When a Zn atom (bonded to 4 O; 3.57 Å from the defect) at an O vacancy holding one H (charge +1; as H on metal; the missing O was bonded to 1 In and 2 Zn; nearest metals Zn at 1.5 Å, Zn at 1.6 Å, In at 2.5 Å, Ga at 2.9 Å and Zn at 3.4 Å) in InGaZnO4 (amorphous, low density, 5.53 g/cm³) is calculated with DFT-r2SCAN (remark: such values missed their lab check; a learned potential made the glass), the quadrupole coupling C_Q of ⁶⁷Zn is 25.3 MHz and the field-gradient asymmetry η is 0.37. When an interstitial Mn atom in zincblende SiGe (chemically ordered alloy, total spin moment of 5 μ_B in the +2 charge state and 4 μ_B in the +1 charge state) is calculated with HISS (remark: the carrier changes its orbital on the way; such barriers missed their lab check, and real ones can be far lower), the Marcus capture barrier (electron capture at charge +2) is 1.14 eV, the classical capture barrier from the configuration-coordinate curves (hole capture at charge +1) is 0.41 eV and the Marcus capture barrier (hole capture at charge +1) is 0.52 eV. When the etch step (*O)2SiF2 + HF(g) + NH3(g) → (*O)SiF3 + *OH + NH3(g) (HF breaking the Si-O back bond, with NH3 as the proton's relay) on amorphous SiO2 with 4.1 F per nm² (at the Si that starts bonded to F at 1.56, F at 1.58, O at 1.60 and O at 1.61 Å, whose 1.61 Å bond breaks, 1.45 nm² cell) is calculated with r2SCAN+rVV10 (remark: one patch of a glass that a learned potential made; one site of one small amorphous model; the surface is metastable, as it has a lower form), the length of the new Si-F bond in the product is 1.57 Å and the length of the new O-H bond in the product is 0.96 Å. We ran B2GP-PLYP-D3(BJ)//ωB97X-D3(BJ) on the gas-phase dissociative ionization e⁻ + SnH3(CF3) → SnH2(CF3)⁺ + H + 2 e⁻ (remark: not checked against measurements) and found that its thermochemical threshold energy at 0 K is 11.15 eV. When the formation of [CoF6]³⁻ and H2O from [CoF5(H2O)]²⁻ and F⁻ in aqueous solution is calculated with LC-ωPBE-D3(BJ)/SMD//B3LYP-D4 with no outer waters (remark: the same calculation in ωB97M-V/SMD missed its lab check; the method's mean absolute error on like measurements is 8.8 log units; a species may have a lower form), the log10 of the binding constant at 25 °C is 4.0. We ran LAK + Boltzmann transport with a constant mean free path on ZrMoGe in Pnma, orthorhombic (r2SCAN-relaxed structure, b < a < c) (remark: the same calculation in r2SCAN missed its lab check; a component's sign depends on the scattering that is assumed) and found that its ordinary weak-field Hall coefficient at 295 K (negative if electron-like) (field along a) is 2.35 ×10⁻¹⁰ m³/C, its ordinary weak-field Hall coefficient at 295 K (negative if electron-like) (field along b) is -2.10 ×10⁻¹⁰ m³/C, its ordinary weak-field Hall coefficient at 295 K (negative if electron-like) (field along c) is 0.774 ×10⁻¹⁰ m³/C and its ordinary weak-field Hall coefficient at 295 K (negative if electron-like) (averaged over directions) is 0.344 ×10⁻¹⁰ m³/C. When a neutral La atom interacting with a neutral Lu atom in vacuum (collision: head-on, energy: CM frame, electronic state: lowest found) is calculated with scalar-relativistic LDA (remark: not checked against measurements), the distance of closest approach (at 1 eV) is 2.025 Å, the distance of closest approach (at 3 eV) is 1.931 Å, the distance of closest approach (at 10 eV) is 1.750 Å, the distance of closest approach (at 30 eV) is 1.515 Å, the distance of closest approach (at 100 eV) is 1.239 Å and the distance of closest approach (at 300 eV) is 0.990 Å. We ran PBEsol on r2SCAN geometries on V_Ru at the (110) unstable stacking fault (USF) for slip vector [001] in RuAl in Pm-3m, cubic (remark: not checked against measurements; the reference site may not be converged; the straight path's top, though a path that relaxes sideways is lower) and found that its segregation energy (on the site nearest the fault plane, negative if bound) is -0.731 eV. When oxygen vacancy in amorphous In–Ga–Zn–O (In:Ga:Zn = 3:1:1) is calculated with HISS (remark: a learned potential made the glass; leaves out levels buried in the valence band; some of its traps are shallow in r2SCAN, and may ionise in a larger cell), the standard deviation over sites of the filled Kohn-Sham defect level (charge 0) is 0.56 eV. We ran HSE06 on r2SCAN geometries on an O atom (bonded to 3 Ga; 3.68 Å from the defect) at interstitial H (charge -1; as a hydroxyl; nearest metals Ga at 2.4 Å, Ga at 2.6 Å, Ga at 2.6 Å, Ga at 2.8 Å and Zn at 2.8 Å) in amorphous Ga-Zn-O with Ga:Zn = 5:1 (remark: such values missed their lab check; a learned potential made the glass; it may ionize in a larger cell; metals trap two of the electrons, and in HSE06 such forms are almost never as stable as charge +1; includes a lasting rearrangement of the glass) and found that its quadrupole coupling C_Q of ¹⁷O is 6.25 MHz. When interstitial C at the 52.2° Σ75 asymmetric GB in bcc Mo with (3 -4 0)/(2 -11 10) planes (site 42 of 140, sorted from most to least stable with an ML potential, 0.67 solute atoms nm⁻²) is calculated with DFT-r2SCAN, the shortest C-Mo distance is 2.01 Å, the Bader charge of the C solute is -1.57 e and the Voronoi volume of the C solute is 9.4 Å³. We ran ωB97M-V/C-PCM//B3LYP-D4 on aqueous-phase scission of the germanium–oxygen bond in Ge(OH)3-OGe(OH)3 (a molecular model for GeO2) by H2O2 (whose oxygen–oxygen bond stays intact) (3 additional explicit water molecules, 1 M etchant, associative mechanism) (remark: this method missed its lab check) and found that its Gibbs energy of the reactant complex relative to the separated reactants (25 °C) is 15.6 kJ/mol, its Gibbs energy of the first intermediate relative to the separated reactants (adduct, 25 °C) is 47.7 kJ/mol, its Gibbs energy of the second intermediate relative to the separated reactants (adduct, 25 °C) is 39.8 kJ/mol, its Gibbs energy of the third transition state relative to the separated reactants (Ge-O breaks, 25 °C) is 35.5 kJ/mol and its Gibbs energy of the product complex relative to the separated reactants (25 °C) is 37.2 kJ/mol.